First-principles data

With HSE06-D3(BJ)//r²SCAN+rVV10, we obtain for the reaction O-H* + GeH4 → O-GeH3* + H2 on dried a-SiO2 with strained, exposed Si sites and 1.4 free OH/nm² (surface cell area 1.45 nm²) (remark: not checked against measurements; one patch of a glass that a learned potential made; the slab has a lower form) an E(adsorbed products) − E(separated reactants) of -0.37 eV, an E(separated products) − E(separated reactants) of -0.32 eV and a gaseous product desorption energy of 0.05 eV.
With RPBE//rev-vdW-DF2, we obtain for scission of surface-bound Mo(CH2CHCH2)(CH2CHCH) into surface-bound Mo(CH2CHCH2) and CH2CHCH on Mo(110) (remark: this method puts whole depositions too far uphill) a surface reaction energy ΔE, each adsorbate in its own cell of 0.09 eV.
With r²SCAN+rVV10, we obtain for the reaction HfCp(NMe2)3 → C11H22HfN3* + H* (by C-H scission; HfCp(NMe2)3 = (cyclopentadienyl)tris(dimethylamido)hafnium) at a full inhibitor layer of C6H6 (bound by C6H6 → C6H6*; 2.5 per nm²) on bare ruthenium(0001) (surface cell area 1.57 nm²) (remark: not checked against measurements; includes a rearrangement of the surface; the inhibitors move aside, over an unknown barrier) an E(adsorbed products) − E(separated reactants) of 0.11 eV.
With r²SCAN+rVV10//rev-vdW-DF2, we obtain for the reaction Rh(CH2CHCH2)(CO)* → Rh(CH2CHCH2)* + CO* on Rh(211) (remark: this method puts whole depositions too far uphill; the slab's lower magnetic state isn't used) a surface reaction energy ΔE, each adsorbate in its own cell of -0.01 eV.
Calculations on the etch step (*N)SiF3 + NH3(g) → *NH + SiF3(NH2)(g) (NH3 breaking the last Si-N back bond; once the site has reacted with 2 HF) on NH2/NH-terminated β-Si3N4(0001) (6.0 and 6.0 nm⁻², respectively) (1.50 nm² supercell) with ωB97M-V//r²SCAN+rVV10 with a CCSD(T) cluster correction (remark: not checked against measurements; the by-product is still bonded) yield an energy of the adsorbed product state with respect to the separated reactants of -0.07 eV and an energy change on desorption of the gaseous product of 0.30 eV.
Calculations on the etch step (*O)(*Si)(*SiCl)SiCl + Cl2(g) → (*O)(*Si)SiCl2 + *SiCl2 (Cl2 breaking the Si-Si dimer bond; O inserted in one of its back bonds) on (100) silicon with a 2×1 dimer reconstruction and every dimer atom singly Cl-terminated (cell area 1.18 nm²) with HSE06-D3(BJ)//r²SCAN+rVV10 with a ωB97M-V cluster correction (remark: not checked against measurements; the molecule's second half may instead land elsewhere or escape) yield an energy change on forming the product from the separated reactants of -2.47 eV.
Calculations on N loss from CH3N* to give CH3* and N* on Si-terminated C49-TiSi2(021) (a axis shortest, b axis longest) with RPBE//rev-vdW-DF2 (remark: not checked against measurements) yield a surface reaction energy ΔE, each adsorbate in its own cell of -0.68 eV.